orthorhombic KAg3ZrSe2S2 (No. 35) / GGA-PBEsol / cell volume per atom 26.6 A^3/atom
orthorhombic manganese rhodium germanide Mn2Rh3Ge (No. 65) / PET-OMat-S (machine-learned potential) / cell volume per atom 14.2 A^3/atom
rhombohedral intermetallic YRh2PdGa4 (No. 166) / GGA-PBEsol / cell volume per atom 16.2 A^3/atom
Ga3Al2As5 (C2/m) / GGA-PBEsol / cell volume per atom 18.5 A^3/atom
B2 PtAl / GGA-PBEsol / cell volume per atom 14.3 A^3/atom
Zr4VMo5Ir2 (Amm2) / GGA-PBEsol / cell volume per atom 17.1 A^3/atom
Ba8Mg (I4/mmm) / PET-MAD-S 1.6 (machine-learned potential) / cell volume per atom 57.7 A^3/atom
Sc8Mg3ZnGa4 (Pm-3m) / PET-OMat-S (machine-learned potential) / cell volume per atom 20.0 A^3/atom
V4MoWNi2 (Cmmm) / HSE12 (remark: doubtful: the cells may be in different spin or electronic states, so their differences needn't come from the stated change) / cell volume per atom 13.0 A^3/atom
tetragonal intermetallic TaNbMoMn (No. 99) / GGA-PBEsol / cell volume per atom 15.2 A^3/atom
Co2Ag5Al (P4mm) / GGA-PBEsol / cell volume per atom 14.8 A^3/atom
tetragonal Pb2SnSSe2 (No. 139) / HSE / cell volume per atom 27.9 A^3/atom
monoclinic intermetallic TaNb2Mo7W (No. 8) / GGA-PBEsol / cell volume per atom 15.9 A^3/atom
monoclinic barium strontium magnesium arsenide BaSr2Mg2As4 (No. 12) / r²SCAN / cell volume per atom 27.7 A^3/atom
orthorhombic Y2Co3RhB4C2 (No. 21) / r²SCAN / cell volume per atom 11.0 A^3/atom
tetragonal intermetallic Ta7W (No. 115) / PET-OMAD-S (machine-learned potential) / cell volume per atom 17.7 A^3/atom
NiAuSn6 (R-3) / PET-OMat-S (machine-learned potential) / cell volume per atom 24.5 A^3/atom
InAl2P2As (I-4m2) / SevenNet-l3i5 (machine-learned potential) / cell volume per atom 23.6 A^3/atom
monoclinic silver zinc aluminum selenide AgZn2AlSe4 (No. 6) / HSE / cell volume per atom 24.2 A^3/atom
Zr2N2O (I4/mmm) / GGA-PBEsol / cell volume per atom 17.5 A^3/atom
Ba2SI2 (C2/m) / PET-OMAD-S+D3(BJ) (machine-learned potential) / cell volume per atom 38.8 A^3/atom
monoclinic ordered Sc2Se1.5Te1.5 (No. 12) / HSE06+D3 / cell volume per atom 27.3 A^3/atom
D1a TiCu4 / GGA-PBEsol / cell volume per atom 12.2 A^3/atom
tetragonal ordered Ba0.5Sr0.5LaCo2O5 (No. 139) / r²SCAN (remark: doubtful: the cells may be in different spin or electronic states, so their differences needn't come from the stated change) / cell volume per atom 13.1 A^3/atom